unsupported 8-cation-layer HfO$_{2}$ (110) slab cleaved from the monoclinic P21/c phase, H$_{2}$O coverage of 1 per 38 Å² on each side by r2SCAN+rVV10 (remark: not checked against measurements) -> energy relative to the bulk monoclinic (P21/c) phase and free H2O at 0 K 295.3 meV per cation
isolated slab with 6 metal-atom layers built from bulk ferroelectric Pca21 ZrO$_{2}$ in the (010) orientation, polar c axis, coverage of 4 H$_{2}$O per 27 Å² on each face by HSE06 on r2SCAN+rVV10 geometries (remark: not checked against measurements) -> energy relative to the bulk monoclinic (P21/c) phase and free H2O at 0 K -108.2 meV per cation, energy of the crystal that it was cut from relative to the bulk monoclinic (P21/c) phase 62.7 meV per cation
nonpolar o-phase (Pbcn) Hf$_{0.5}$Zr$_{0.5}$O$_{2}$ (010) film with 6 layers of metal ions and vacuum on both sides, indexed with a = 4.9 Å, b = 5.7 Å, c = 5.2 Å, alternating Hf/Zr layers, coverage of 2 H$_{2}$O per 26 Å² surface cell on each side by r2SCAN on r2SCAN+rVV10 geometries (remark: not checked against measurements; it may have no barrier to the lower form; only metastable) -> energy relative to the bulk monoclinic (P21/c) phase and free H2O at 0 K 77.4 meV per cation